Calculated properties

Crystal; Symmetry; System; Method; Remark; Result
a-SiBCN (8 at.% H, Si28B24N54C8H10 supercell); -; reaction Si-N + HF → Si-F + H-N of one molecule with one Si-N bond, at one 1.8 Å bond picked for a low transition state, with the attacked Si bonded to 3 N and 1 C, and the leaving N to 3 Si at angles of 100° and 107° to the bond; transition-state theory on r2SCAN+rVV10; "not checked against measurements; the glass is a bond-switching model; this glass's gap and easiest reactions may be those of defects; may be several orders of magnitude too high; the attacked bond doesn't fully break; no tunnelling or back reaction"; "log10 of the reaction rate constant k in s⁻¹ at 25 °C, starting from the molecular precursor state beside the bond 2.5; decadic logarithm of the rate in s⁻¹, normalised per bond, with the dissolved molecules in equilibrium with 1 bar of gas at 25 °C 2.5"
wurtzite GaN with Lu on 8.33% of the cation sites; -; (0001) film at 0% biaxial strain, one quasi-random Ga44Lu4N48 cell; r2SCAN+rVV10; -; "effective CN of Ga 4.0; d_mean(Ga), bond length 1.951 angstrom; effective CN of Lu 4.0; d_mean(Lu), bond length 2.145 angstrom; effective CN of N 3.9; d_mean(N), bond length 1.959 angstrom"
tungsten monocarbide; P-6m2; unsupported (11-20) film with a thickness of 0.73 nm, made, 5 atomic layers, 300 K, current along [1-100]; RPBE on rescaled r2SCAN geometries; "not checked against measurements; functionals differ widely on its moments"; "ballistic conductance per unit width 2.92 G₀/nm; conductance per unit cross-section in the ballistic limit 0.308 ×10¹⁵ S/m²; per-area ballistic conductance ratio (G/A)/(G/A)_bulk 1.12; σ/σ_bulk (same constant τ) 0.640"
4H-carborundum; -; point defect Be(C), on the quasi-cubic site of C, net spin 3 μB at charge +1 and 2 μB at charge 0; HISS; "one charge is never the lowest (negative U); the same atoms are lower as another defect; the spin is unsure; such barriers missed their lab check, and real ones can be far lower"; "E_b (Marcus), electron capture, q = +1 1.52 eV; classical hole trapping barrier from configuration-coordinate potential energy curves, defect charge 0 before capture 0.54 eV; Marcus barrier height for hole trapping at the defect with charge 0 0.42 eV"